DFT results

Formula & Symmetry & System & Functional & Remark & Result \\
\hline
Ca2Mg3Y & P4/mmm & - & HSE06 & - & DOS within ~0.4 eV of EF 0.744 states/eV per atom \\
rhombohedral SrPd2Bi & No. 166 & substitutional P impurity at the Bi site (P_Bi), site fraction 1/8 & HSE12 & doubtful & DOS within ~0.4 eV of EF 0.326 states/eV per atom \\
cubic VIr3 & No. 221 & substitutional In impurity at the vanadium site (In_V), site fraction 1/8 & optB86b-vdW & - & DOS within ~0.4 eV of EF 0.649 states/eV per atom \\
monoclinic TaW3Mo2N6 & No. 8 & neutral Ta antisite on the W site (Ta_W) (site 3 of 3), supercell size: 36 atoms & r²SCAN & - & DOS within ~0.4 eV of EF 0.460 states/eV per atom \\
orthorhombic MgRh3B & No. 38 & neutral vacant Mg site (Va_Mg), supercell size: 30 atoms & WC & - & DOS within ~0.4 eV of EF 0.709 states/eV per atom \\
monoclinic FeNi3P2 & No. 15 & - & HSE06 & - & DOS within ~0.4 eV of EF 0.228 states/eV per atom \\
Y6AuAg5 & P2/m & - & HSE12 & - & DOS within ~0.4 eV of EF 0.505 states/eV per atom \\
filled skutterudite YRu4P12 & - & substitutional Cl impurity at the P site (Cl_P), site fraction 1/24 & BEEF-vdW & - & DOS within ~0.4 eV of EF 0.123 states/eV per atom \\
Sc4AgZn5 & P4/mmm & - & r²SCAN & - & DOS within ~0.4 eV of EF 0.602 states/eV per atom \\
tetragonal Fe3Co4Al & No. 123 & substitutional Sn impurity at the Al site (Sn_Al), site fraction 1/4 & SCAN+rVV10 & - & DOS within ~0.4 eV of EF 0.245 states/eV per atom; degree of spin polarisation around EF 23.78 %; cell spin magnetic moment 60.7 μB; largest on-site spin moment 3.022 μB \\
hexagonal YPd2Al & No. 194 & substitutional Cd impurity at the Al site (Cd_Al), site fraction 1/8 & r²SCAN & - & DOS within ~0.4 eV of EF 0.515 states/eV per atom \\
triclinic Pd13Si2 & No. 2 & substitutional Bi impurity at the Si site (Bi_Si), site fraction 1/4 & r2SCAN+SOC & - & DOS within ~0.4 eV of EF 0.814 states/eV per atom \\
TiNiSnS3 & - & substitutional As impurity at the Sn site (As_Sn) in a sheet, site fraction 1/6 & r2SCAN+rVV10 & - & DOS within ~0.4 eV of EF 0.346 states/eV per atom \\
cubic LaPtCu4 & No. 216 & - & optB88-vdW & - & DOS within ~0.4 eV of EF 0.448 states/eV per atom \\
cubic NbMn4In & No. 216 & neutral vacant In site (Va_In), supercell size: 24 atoms & HSE06 & - & DOS within ~0.4 eV of EF 0.287 states/eV per atom; degree of spin polarisation around EF 4.97 %; cell spin magnetic moment 53.36 μB; largest on-site spin moment 4.030 μB \\
monoclinic Ti5Ru6Zn & No. 12 & substitutional Nb impurity at the Ti site (Nb_Ti) (site 2 of 3), site fraction 1/10 & r²SCAN & - & DOS within ~0.4 eV of EF 0.427 states/eV per atom \\